DFT results

We ran PET-OMat-S (machine-learned potential) on Cs substituting for Rb in RbCaH2F (P4/mmm) (1 in 6) and found that its energy of substitution is -0.04 eV. We ran r2SCAN meta-GGA on the (001) facet of tetragonal NbTl2CsTe4 (#121) (9.0 Å film) and found that its surface energy per unit area is 0.11 J m-2. When a two-dimensional (2D) nanosheet of ordered GaTe0.5S0.5 is calculated with HISS, the ionization potential is 6.27 eV. We ran HSE06 hybrid DFT on rhombohedral Bi5InAu6 (#155) and found that its calculated energy gap is 0.00 eV. When cubic AlOsMoLi (#216) is calculated with DFT (PBEsol), the E_f is -0.27 eV atom⁻¹. We ran HSE06 hybrid DFT on the (10-10) facet of hexagonal Al3IrCa3Si2 (#189) (5.9 Å film) and found that its density of states within about 0.2 eV of the Fermi energy is 0.871 states/eV per atom. When monoclinic PbSnZn2Cu4S8 (#6) is calculated with SOGGA, the density of states within about 0.4 eV of the Fermi energy is 0.258 states/eV per atom. We ran MACE-MPA-0 (machine-learned potential) on orthorhombic ordered Zr0.5Ti1.5N (#38) and found that its frequency of the lowest Γ-point optical mode (negative values denote imaginary frequencies) is 64.80 cm^-1. We ran r2SCAN meta-GGA on substitutional In on the Si site (InSi) in trigonal Al2Fe3Si (#164) (1 in 9) (remark: doubtful) and found that its unit-cell edge length a is 4.026 Å, its lattice parameter c is 4.938 Å, its average bond length at the dopant site (8 nearest neighbors) is 2.638 Å and its per-atom volume change ΔV/V0 is 4.933 %. When substitutional Re on the Mn site (ReMn) in orthorhombic MnLiCs2O4 (#36) (1 in 4) is calculated with DFT (PBEsol), the total magnetization of the cell is 6 μB and the largest local magnetic moment (spin contribution) is 1.447 μB. When Sn substituting for Zn in LaAgZn2 (Fm-3m) (1 in 16) is calculated with HSE06 hybrid DFT, the density of states within about 0.4 eV of the Fermi energy is 0.368 states/eV per atom. We ran DFT (PBEsol) on SnPb7S2Se2Te4 (I4mm) and found that its ρ is 7.943 g/cc, its average nearest-neighbor distance is 2.984 Å, its unit-cell edge length a is 6.234 Å, its lattice parameter c is 24.76 Å, its average bond length from Pb to its 6 closest atoms is 3.115 Å and its average bond length from Sn to its 6 closest atoms is 3.097 Å.